1. CoTi₅Sb₂ [I4/mcm], +3% biaxial strain parallel to (100): DFT (PBE) average volume per atom 18.1 Å³/atom